bare, unpassivated (110) NiAl, Cl atom (bonded to W) of intact adsorbed WOCl4, coverage 1.08 per nm² | RPBE ΔSCF on r2SCAN+rVV10 geometries (remark: not checked against measurements; partly dissociated, with a bond stretched by over 18%; a charge-transfer final state, so the main line may lie higher) | ΔBE(Cl 2p3/2) vs. Cl bonded to W in WOCl4(g) (adsorbate-free surface work function Φ added) -3.38 eV
bare Pd(111) slab, Cl atom (bonded to 3 Pd of the surface) of the adsorbed product of the step TiCl4 → TiCl3* + Cl*, coverage 0.95 per nm² | RPBE ΔSCF on r2SCAN+rVV10 geometries (remark: not checked against measurements; the product may have lower forms) | ΔBE(Cl 2p3/2) vs. Cl bonded to Ti in TiCl4(g) (adsorbate-free surface work function Φ added) -2.78 eV
O-precovered Ru(0001) (0.25 ML, hcp sites, 2×2), Cl atom (in Cl4W; bonded to W, and to Ru of the surface) of reacted WCl6 (split into Cl4W (on O and Ru) and 2 × Cl (on Ru)), coverage 0.99 per nm² | RPBE ΔSCF on r2SCAN+rVV10 geometries (remark: not checked against measurements; other products may be lower) | ΔBE(Cl 2p3/2) vs. Cl bonded to W in WCl6(g) (adsorbate-free surface work function Φ added) -1.44 eV
NH2/NH3-terminated AlN(0001) (3:1, one adsorbate on each top Al atom), Cl atom (in ClF, which has no bond to the surface; bonded to F; accepting 2 H bonds from N) of reacted ClF3 (split into ClF2 (with no bond to the surface) and F (on H)), coverage 1.00 per nm² | PBEsol ΔSCF on r2SCAN+rVV10 geometries (remark: not checked against measurements; the slab has an unscreened polarization field; other products may be lower; less sure, as electrons probably drifted into a level that the hole pulls down) | Cl 2p3/2 binding energy shift relative to Cl bonded to 3 F in gas-phase ClF3 -8.29 eV
bare Ta(110), Cl atom (bonded to 3 Ta of the surface) of the adsorbed product of the step BCl3 → BCl2* + Cl*, coverage 0.81 per nm² | RPBE ΔSCF on r2SCAN+rVV10 geometries (remark: not checked against measurements; the product may have lower forms) | ΔBE(Cl 2p3/2) vs. Cl bonded to B in BCl3(g) (adsorbate-free surface work function Φ added) -2.39 eV
Si(100)-(2×1) with every dimer capped by one OH and one H, the OH groups aligned on one side of the row, Cl atom (bonded to Sn; Cl-Sn 2.34 Å) of intact adsorbed SnCl4, coverage 0.85 per nm² | PBEsol ΔSCF on r2SCAN+rVV10 geometries (remark: not checked against measurements; the surface is metastable, as it has a lower form; at best metastable, as a reacted form is lower; less sure, as electrons probably drifted into a level that the hole pulls down) | Cl 2p3/2 binding energy minus that of Cl bonded to Sn in gaseous SnCl4 -2.90 eV
hydroxylated monoclinic ZrO2(-111), with 4.5 bridging OH per nm², Cl atom (bonded to Cl, and to O and Zr of the surface) of intact adsorbed Cl2, coverage 0.75 per nm² | r2SCAN ΔSCF on r2SCAN+rVV10 geometries (remark: not checked against measurements; at best metastable, as a reacted form is lower; a bond of the surface opens; less sure, as electrons probably drifted into a level that the hole pulls down) | Cl 2p3/2 core-level shift with respect to Cl bound to another Cl in gaseous Cl2 -2.83 eV | final-state effect on the chlorine 2p3/2 core-level shift from chlorine bonded to another Cl atom in an isolated Cl2 molecule -2.67 eV
gaseous chlorosilane (SiH3Cl), Cl atom (bonded to Si), isolated molecule | all-electron r2SCAN ΔSCF on r2SCAN+rVV10 geometries | Cl 2p3/2 binding energy minus that of Cl bonded to H in gaseous HCl -1.13 eV
hydrogen-passivated Ge(100)-2×1 surface with a single H on every dimer atom, Cl atom (bonded to Ge of the surface; one of 2 alike) of reacted Cl2 (split into 2 × Cl (on Ge)), coverage 0.78 per nm² | PBEsol ΔSCF on r2SCAN+rVV10 geometries (remark: not checked against measurements; other products may be lower) | Cl 2p3/2 core-level shift with respect to Cl bound to another Cl in gaseous Cl2 -4.73 eV
bare, unpassivated (100) MgO, Cl atom (in Cl3Si; bonded to Si, and to Mg of the surface; Cl-Si 2.19 Å, Cl-surface Mg 2.67 Å; one of 2 alike) of the adsorbed product of the step Si2Cl6 → SiCl3* + SiCl3* (SiCl3 = trichlorosilyl), coverage 0.71 per nm² | HSE06 ΔSCF on r2SCAN+rVV10 geometries (remark: not checked against measurements; the product may have lower forms) | Cl 2p3/2 binding energy minus that of Cl bonded to Si in gaseous Si2Cl6 -3.29 eV
a-SiO2 with 2.1 OSiMe3/nm² and 2.1 OH/nm², Cl atom (in BCl2; bonded to B; one of 2 alike) of reacted BCl3 (split into CH3BCl2 (with CH3 from the slab, with no bond to the surface) and Cl (on Si)), coverage 0.69 per nm² | HSE06 ΔSCF on r2SCAN+rVV10 geometries (remark: not checked against measurements; one small patch, and a learned potential made the glass; the surface is metastable, as it has a lower form; other products may be lower) | Cl 2p3/2 binding energy minus that of Cl bonded to B in gaseous BCl3 -1.81 eV
hydroxylated α-Al2O3(0001) termination with 15.3 μ-OH/nm², Cl atom (in Cl2Zr; bonded to Zr; one of 2 alike) of the adsorbed product of the step O-H* + O-ZrCl3* → (O)2ZrCl2* + HCl (earlier: ZrCl4 binds at O-H and loses Cl as HCl), coverage 0.73 per nm² | HSE06 ΔSCF on r2SCAN+rVV10 geometries (remark: not checked against measurements; the product may have lower forms) | Cl 2p3/2 binding energy minus that of Cl bonded to Zr in gaseous ZrCl4 -3.43 eV